First-principles data

We ran DFT-r2SCAN on a Ge dangling bond (backed by two Si and one Ge) near the interface of SiO2 on relaxed Si0.5Ge0.5(001) (0.9 Å into the Si0.5Ge0.5 from interface 1, total charge +1, reaction: Ge-H + H on an anion → bare Ge + H2) (remark: one path at one site in one model; the same calculation in HSE06 missed its lab check) and found that its ETS relative to isolated DB⁰ + H2(g) + h⁺ at the Si0.5Ge0.5 VBM is 1.05 eV and its final-state energy EFS measured from the separated neutral dangling bond, gas-phase H2 and hole at the top of the Si0.5Ge0.5 valence band is 0.54 eV.